Computed values

formula & symmetry & system & theory & remark & result & observed \\
\hline
gamma-WO$_{3}$ & - & Ni incorporated on the W sublattice (site 2 of 2), 1 out of 8 & hybrid DFT (HSE06) & doubtful: the cell isn't fully relaxed & computed max. energy gap near E$_{F}$ 1.630 eV; computed energy gap between occupied and unoccupied states 1.630 eV; net magnetic moment of the simulation cell (spin only) 2 μ_B; maximum atom-resolved spin moment 0.954 μ_B & undoped WO3 (monoclinic, P21/c): band gap = 2.8 eV \\
MgNbGa$_{2}$ & P4/mmm & neutral Mg vacancy, 32 atoms per supercell, pure elements as reference & DFT (r2SCAN) & - & defect formation energy 0.44 eV & - \\
Mg4La2PdAu & Amm2 & Pt substituting for Au, 1 in 4 & AM05 & doubtful: it includes the strain energy of another functional's geometry & substitutional energy -0.70 eV & - \\
half-Heusler HfRhAs & F-43m & - & PET-MAD-S 1.6 (machine-learned potential) & without LO-TO splitting & highest Γ-point phonon frequency 217 cm⁻¹ & - \\